| Crystal | Space group | Functional | Result |
|---|---|---|---|
| NbMn3Pd12 | P4/mmm | SevenNet-0 (machine-learned potential) | formation energy from the elements -0.29 eV/atom |
| ZnHg3STe3 | Pmm2 | PET-OMAD-S (machine-learned potential) | bulk modulus B_0 45 GPa |